Calculated properties

## CaIn<sub>2</sub>SnO<sub>6</sub> in R3, 3 GPa
DFT-HSE06 results
atomic volume: 13 Å³/atom

## ordered Ti<sub>0.5</sub>Hf<sub>0.5</sub>O<sub>2</sub> in I4<sub>1</sub>/a
DFT-PBEsol results
lowest optical-branch frequency at the BZ center (negative for an imaginary mode): 127.2 cm^-1

## CdZnSe2 in Cm
DFT-r2SCAN results
ΔH<sub>f</sub>: -0.8 eV atom⁻¹

## perovskite YGaO3 in Pnma
DFT-PBEsol results
ΔH<sub>f</sub>: -2.8 eV atom⁻¹

## Be3Zn2Se2Te3 in R3m
DFT-PBEsol results
ΔH<sub>f</sub>: -0.5 eV atom⁻¹

## ordered Cd<sub>0.75</sub>Zn<sub>0.25</sub>Se in Amm2
DFT-r2SCAN results
lowest optical-branch frequency at the BZ center (negative for an imaginary mode): 34.13 cm^-1

## MnCo<sub>4</sub>Pd in P2/m
N12 results
atomic volume: 12 Å³/atom

## PdSn<sub>2</sub> in Fm-3m, uniaxial [001] strain of -3%
DFT-r2SCAN results
lowest optical-branch frequency at the BZ center (negative for an imaginary mode): 121.5 cm^-1

## SrPd<sub>2</sub>Sn<sub>2</sub> in I4/mmm
DFT-r2SCAN results
electronic density of states near the Fermi level (within about 0.2 eV): 0.512 states/eV per atom
free-carrier plasma energy averaged over all directions: 5.441 eV
unscreened plasma energy in the basal plane: 5.378 eV
ħω_p,c: 5.565 eV
mean ρ<sub>0</sub> × λ over crystal directions: 12.65 10⁻¹⁶ Ω m²
ab-plane ρ × λ: 12.23 10⁻¹⁶ Ω m²

## Sn3Ge in P-4m2
SOGGA results
atomic volume: 31 Å³/atom

## BaP<sub>3</sub> in C2/m, +3% biaxial strain in (100), no Poisson relaxation
r2SCAN50 results
theoretical VBM–CBM gap: 3.3 eV

## Fe<sub>2</sub>PtPd in P4/mmm, +2.4% biaxial strain in (001), no Poisson relaxation
HISS results
remark: doubtful: it relaxed to a cell whose proportions differ from the given one's by over 8%
net spin moment: 1.9 Bohr magnetons per atom

## Cs2Na2Mg4SbAs3 in I4mm
DFT-r2SCAN results
ΔH<sub>f</sub>: -0.8 eV atom⁻¹

## Ag<sub>2</sub>CuVTe<sub>4</sub> in P-42m
DFT-HSE06 results
theoretical VBM–CBM gap: 1.3 eV

## Mg<sub>3</sub>Cd<sub>3</sub>S<sub>4</sub>Te<sub>2</sub> in P3m1
DFT (LDA) results
atomic volume: 27 Å³/atom

## Li<sub>2</sub>SiF<sub>6</sub> in P-31m
RPA@r2SCAN results
ΔH<sub>f</sub>: -3.3 eV atom⁻¹
measured: Li2SiF6 (P321): formation enthalpy -704.4 kcal/mol (298 K)